| Formula | System | Method | Remark | Segregation energy from the same sort of site in bulk NiAl (negative if bound) at the most stable site [eV] |
|---|---|---|---|---|
| substitutional Ti on the Ni site at the Σ7(321)[-111] symmetric tilt grain boundary in CsCl-type NiAl | solute coverage 1.09 atoms/nm² | GGA-PBEsol | not checked against measurements | -1.13 |